## galena (lead sulfide), Na substitutional on Pb, in the growth that favours it most, with chemical potentials relative to the elements of -1.79 eV for Na and -1.11 eV for Pb
r²SCAN+rVV10 with HSE06 band edges + a hydrogenic model with r²SCAN's band mass results
remark: not checked against measurements
charge-state 0 formation energy (E_F at the VB maximum): -0.20 eV

## Ga:ZrO2 in the antipolar Pbca phase, 6.25 cation% Ga, with compensating V_O on 1.56% of O sites, clamped to the polar phase's (111) plane at -1% biaxial strain, in its own lowest orientation, one quasi-random Zr30Ga2O63 cell
PBEsol results
remark: not checked against measurements; the polar phase is strongly distorted
energy above the polar Pca2_1 film: 2.1 meV per formula unit

## gaseous MgEt2, name: diethylmagnesium
binary-encounter-Bethe (BEB) theory on G0W0 levels//ωB97X-D3(BJ) results
remark: not checked against measurements
electron-impact ionisation rate coefficient for Maxwellian electrons at kT = 2 eV: 7.2e-16 m³/s
electron-impact ionisation rate coefficient for Maxwellian electrons at kT = 3 eV: 4.9e-15 m³/s
electron-impact ionisation rate coefficient for Maxwellian electrons at kT = 5 eV: 2.8e-14 m³/s
electron-impact ionisation rate coefficient for Maxwellian electrons at kT = 10 eV: 1.3e-13 m³/s

## interstitial H in amorphous In2O3 (in cells of 150 atoms), charge -1, as a hydroxyl whose O is bonded to In at 2.20 Å, In at 2.26 Å, In at 2.48 Å, with the next O 1.8 Å from H
r2SCAN results
remark: a learned potential made the glass; this method's wavenumbers just missed their lab check
harmonic O–H stretch wavenumber: 3156 1/cm
d_O-H: 0.994 angstrom
net atomic charge of H from Bader analysis: 0.59 e

## defect complex V_O + 2 F near the heterointerface of an amorphous ZrO2 film on amorphous Al2O3, 0.1 Å into the amorphous Al2O3 from interface 1
TASK results
remark: one site in one model; shallow levels aren't counted; a nearby site is lower; a lower state of another sort isn't counted; includes a wider rearrangement of the stack; its depth differs with its charge
stable charge state at the VBM of amorphous ZrO2: 2 e
equilibrium defect charge in the n-type limit, E_F = E_C of amorphous ZrO2: 0.00 e

## Rh (rhodium) [#225], substitutional Sc
optB86b-vdW on r²SCAN geometries results
remark: not checked against measurements
dissolution energy of Sc, referenced to bulk Sc: -2.17 eV

## Ga vacancy near the GaN(1-100)/SiO2 interface, 6.3 Å into the GaN from interface 1, at a site bonded to 4 N
HSE06 results
remark: one site in one model; this method missed its lab check
vertical trap level above E_V of GaN, charge state 0 → -1: 1.99 eV
Franck-Condon relaxation energy in charge state -1 after the vertical transition from 0: 0.54 eV
vertical trap level above E_V of GaN, charge state -1 → 0: 0.95 eV
Franck-Condon relaxation energy in charge state 0 after the vertical transition from -1: 0.49 eV
mass-weighted distortion ΔQ (0/-1): 2.0 amu^½ Å

## aqueous oxidation of the Si-Si bond of SiH(NH2)2-SiH3 (a cluster model of silicon-rich nitride) by H2O2, 3 further explicit waters, etchant at 1 mol/L, multistep oxidation
PBE0-D3(BJ)/SMD//B3LYP-D4 results
remark: this method missed its lab check
complexation free energy at 25 °C (reactant complex minus separated reactants): 13.2 kJ/mol
free energy of the adduct intermediate relative to the isolated reactants at 25 °C: -14.6 kJ/mol
ΔG(25 °C) for separated reactants → TS2 (Si–Si and O–O cleavage with Si–O formation and H transfer): 12.9 kJ/mol
G(product complex) − G(separated reactants) at 25 °C: -544.4 kJ/mol

## amorphous In-Ga-Zn-O (In:Ga:Zn = 2:3:1), O atom (neighbours Ga at 1.79 Å (which has 4 O), In at 2.08 Å (5 O), In at 2.11 Å (6 O)), defect-free, quenched sample 8, 1 eV broadening, energy scale calibrated to ZnO's measured peak
r²SCAN with half a core hole results
remark: such values missed their lab check; a learned potential made the glass
O K-edge onset energy (σ = 0.25 Mb): 532.18 eV
intensity-weighted mean energy of the O K-edge absorption (528–548 eV): 538.80 eV
O K-edge XANES peak energy (peak 1 of 3): 534.7 eV
energy of the 2nd of 3 maxima in the oxygen K-edge X-ray absorption spectrum: 537.8 eV
hν at O K-edge XAS peak 3 of 3: 541.6 eV

## amorphous In-Ga-Zn-O (In:Ga:Zn = 5:1:6), In atom (bonded to 6 O; 3.81 Å from the defect) at an O vacancy holding one H (charge +1; as H on metal; the missing O was bonded to 3 In; nearest metals In at 2.1 Å, In at 2.3 Å, In at 2.5 Å, Zn at 3.4 Å and In at 3.5 Å)
r2SCAN results
remark: such values missed their lab check, which had only other elements; a learned potential made the glass
¹¹⁵In NQCC (C_Q): 217 MHz
asymmetry parameter η of the electric field gradient tensor: 0.66

## AlN, layered hexagonal, buckling suppressed by constraint, cation-site dopants Mg (8.33%) and Hf (8.33%), clamped to the wurtzite phase's (0001) plane at +1% biaxial strain, one quasi-random Al40Mg4Hf4N48 cell
r²SCAN+rVV10 results
remark: not checked against measurements
unit-cell parameter a: 3.203 angstrom
lattice constant c: 4.418 angstrom

## TiSi2(C54)(001), rearranged from the bare surface, at 7.7 adsorbed N per nm², 1.57 nm² cell
r²SCAN+rVV10 results
remark: a rebuilt layer, which a real surface needn't reach; from a provisional projection
mean back-bond ICOHP before the modification step for surface titanium that takes up 1 added N (only bonds to silicon and titanium that remain intact): -1.73 eV
average ICOHP of intact back bonds to Si and Ti after modification, for surface Ti bonded to 1 added N: -1.57 eV

## α-cristobalite SiO2(101) surface with 4.9 single silanol groups per nm², band of the bend of OH bonded to Si (mixed with the rock of CH3 bonded to N; antisymmetric N-C stretch of CH3 bonded to N; the highest in wavenumber of 3 such; one mode per cell) at the reacting site after the step O-H* + HfCp(NMe2)3 → O-Hf(C5H5)(NMe2)2* + HNMe2, 1.6 nm² cell
rev-vdW-DF2 results
remark: such values missed their lab check in r2SCAN+rVV10; the product may have lower forms
harmonic frequency: 1177 1/cm

## reaction Al(CH3)* → Al* + CH3* on Al-terminated Al3Ti(110) precovered with 5.7 Al(CH3) per nm², 1.4 nm² cell
harmonic transition-state theory on optB88-vdW//rev-vdW-DF2 results
remark: the same calculation in rev-vdW-DF2 missed its lab check on clean surfaces' barriers; the layer rearranges into a lower form than its reference; the layer has a lower arrangement that the search missed; the barrier may be too high, as the path starts above the reactants' lowest state; the saddle has no imaginary mode on a rigid slab; the search may have missed a lower arrangement of the layer
log10 k_b (s⁻¹ per site, unit coverages) at 300 °C: 6.9

## interstitial H near the interface of Al2O3 on Al0.25Ga0.75N(0001), 0.9 Å into the Al0.25Ga0.75N from interface 2, the N face, (000-1), of Al0.25Ga0.75N against Al2O3, bonded to 1 N at charge +1, bonded to 2 Al at charge -1
r2SCAN results
remark: one site in one model; its depth differs with its charge; the same calculation in HSE06 missed its lab check
+1/-1 trap level above the Al0.25Ga0.75N valence band edge: 2.69 eV

## Si-Si oxidation in SiH(OH)2-SiH3 (Si cluster model) by aqueous H2O2 + HCl, 3 further explicit waters, etchant at 1 mol/L, its parts already together, multistep oxidation
ωB97M-V/C-PCM//B3LYP-D4 results
remark: this method missed its lab check; the change with temperature is unreliable
log10(k_Eyring/s⁻¹) per bond at 80 °C with 1 mol/L pre-associated etchant: -1.9

## reaction Mo(CH3NCH2)(N(CH3)2)3* → Mo(N(CH3)2)3* + CH3NCH2* on Mo/Si-terminated tetragonal MoSi2(110)
optB88-vdW//rev-vdW-DF2 results
remark: the same calculation in rev-vdW-DF2 missed its lab check
activation energy from the adsorbed reactant: 0.94 eV

## β-Si3N4(0001) slab covered with 6.0 F/nm² and 6.0 NH/nm², etch step (*N)2(*NH)SiF + CF4(g) → (*N)2SiF2 + *NH(CF3) (CF4 breaking the Si-N back bond (to *NH)), 1.50 nm² cell
transition-state theory on HSE06-D3(BJ)//r²SCAN+rVV10 with a ωB97M-V cluster correction results
remark: r2SCAN+rVV10 missed its lab check on barriers; a structure isn't fully relaxed
base-10 logarithm of the reaction rate in s⁻¹ per unoccupied site, starting from the gaseous reactant at 1 Torr and 25 °C: -80.7
base-10 logarithm of the reaction rate in s⁻¹ per unoccupied site, starting from the gaseous reactant at 1 Torr and 250 °C: -45.4
base-10 logarithm of the reaction rate in s⁻¹ per unoccupied site, starting from the gaseous reactant at 1 Torr and 600 °C: -26.4
common logarithm of the rate coefficient in s⁻¹ for crossing the barrier from the adsorbed state at 25 °C: -73.1
common logarithm of the rate coefficient in s⁻¹ for crossing the barrier from the adsorbed state at 250 °C: -36.9

## B4C (boron carbide) [#8], Ar interstitial defect, in the growth that favours it most, with chemical potentials relative to the elements of 0 eV for Ar
r²SCAN with HSE06 band edges results
remark: a lower state may be missing; not checked against measurements
charge-state +1 formation energy (E_F at the VB maximum): 10.35 eV
charge-state -1 formation energy (E_F at the VB maximum): 15.26 eV

## bare Co(0001) surface, F atom (bonded to 3 Co of the surface) of adsorbed atomic F, coverage 1.19 per nm²
r²SCAN ΔSCF on r²SCAN+rVV10 geometries results
remark: its lab check passed, but had no case like this
E_B(F 1s) (E_F = 0, calibrated to one experimental line): 683.77 eV

## wurtzite aluminum nitride [#186], C-Ti pair (C_N–Ti_Al), charge +1, spin 1/2, about C3v symmetry, nucleus: Al with 3 N at 1.87 to 1.89 Å and 1 C at 1.98 Å, 1.98 Å from the atom with the most spin, mean of 3 alike
DD-PBE0 on HSE06 geometries results
remark: the isotropic part lacks core polarization
²⁷Al Fermi contact coupling A_iso: -20.1 MHz
²⁷Al anisotropic hyperfine constant b (A∥ = a + 2b): 2.18 MHz

## diamond (carbon), substitutional Cl, net spin 3 μB at charge 0 and 2 μB at charge -1
HISS results
remark: the spin is unsure
total mass-weighted distortion ΔQ (0/-1): 1.07 amu^½ Å
maximum displacement of any atom between the q = 0 and q = -1 geometries: 0.13 angstrom

## a-Ga-Zn-O (cation ratio Ga:Zn = 5:1), O atom (bonded to 3 Ga; 2.85 Å from the defect) at an O vacancy (charge +2; the missing O was bonded to 3 Ga; nearest metals Ga at 2.2 Å, Ga at 2.3 Å, Ga at 2.4 Å, Ga at 2.9 Å and Ga at 3.3 Å)
r2SCAN results
remark: not checked against measurements; a learned potential made the glass; without the cell's charged background, about 0.2 eV higher per unit of positive charge; with the core hole its sign may differ
O 1s binding energy shift without final-state effects, relative to the O average in the defect-free film: 0.00 eV
initial-state oxygen 1s core-electron binding energy minus that of the same atom without the defect: 0.31 eV

## bare Ru(0001), gain peak (mostly the symmetric C-H stretch of CH3 bonded to C) in the infrared difference spectrum (after less before, reacting groups only, field normal to the surface, 20 cm-1 line width) of the step ZnEt2 → ZnEt* + Et*, 1.0 nm² cell
r²SCAN+rVV10 results
remark: such values missed their lab check in r2SCAN+rVV10; the product may have lower forms
harmonic frequency: 2988 1/cm